Computed values

crystal, space group, system, theory, remark, result
Ba2O6PbZr, #123, +1% strain applied along the [001] axis, SevenNet-0 (machine-learned potential), -, volume 16.0 Å³/atom
Cd3SSe3Zn, #6, (001) in-plane biaxial strain of +0.8%, GGA-PBE, -, calculated smallest direct gap 0.596 eV
Ga2InSb3, #8, "ordering with Cm symmetry, 44% of pairs unlike", SevenNet-0 (machine-learned potential), -, volume 32.2 Å³/atom
Mg3SSe2, #156, -, GGA-PBE, -, lowest optical phonon at the zone centre (negative if imaginary) 49.25 cm⁻¹; mean electronic relative permittivity 4.450; long-wavelength refractive index (mean over directions) 2.109; birefringence (extraordinary less ordinary index) -0.005
Ge2N2O, #36, (100) in-plane biaxial strain of +2%, DFT-LDA, -, electron effective mass 0.36 m_e
Br6Cs2HgIn, #123, -, SevenNet-l3i5 (machine-learned potential), -, shear modulus (Hill average) 8.54 GPa; Young's modulus (Hill average) 22.50 GPa; elastic constant C11 39.25 GPa; elastic constant C12 14.03 GPa; elastic constant C13 11.27 GPa; elastic constant C33 33.94 GPa
CdSe3Te4Zn6, #160, "+3% (0001) biaxial strain, out-of-plane dimension fixed", PET-MAD-S 1.6 (machine-learned potential), -, "energy relative to the unstrained cell 16.40 meV/atom; mean in-plane stress, positive in tension 3.053 GPa"
HfO8Sn3, #111, under 2 GPa pressure, GGA-PBEsol, -, electron effective mass 0.23 m_e
Cd5PbS2Se4, #8, +0.75% strain applied along the [010] axis, GGA-PBEsol, doubtful, hole mass (harmonic mean over directions) 0.892 m_e
AuCuIn2Sn6, #5, -, PET-OMat-S (machine-learned potential), -, bulk modulus 48 GPa
HfO8Ti2Zr, #35, -, GGA-PBEsol, -, lattice constant a 6.658 Å; lattice constant b 6.672 Å; lattice constant c 6.174 Å; density 5.975 g/cm³; mean distance to the nearest neighbour 1.970 Å
MnMoP2, #164, -, PET-OMat-S (machine-learned potential), -, volume 13.6 Å³/atom
AlBN2, #59, -, GW (G0W0 from PBE), -, calculated band gap 4.66 eV
Y2Cl3 (yttrium sesquichloride), #12, (001) in-plane biaxial strain of +1.2%, GGA-PBE, -, "energy relative to the unstrained cell 0.294 meV/atom; mean in-plane stress, positive in tension 0.512 GPa"
ordered Hf0.5Zr0.5Cl4, #3, (001) in-plane biaxial strain of +1.5%, PET-OMAD-S+D3(BJ) (machine-learned potential), -, "energy relative to the unstrained cell 1.294 meV/atom; mean in-plane stress, positive in tension 0.508 GPa"
Cr5Te8, #164, under 0.5 GPa pressure, MACE-MPA-0 (machine-learned potential), -, volume 25.6 Å³/atom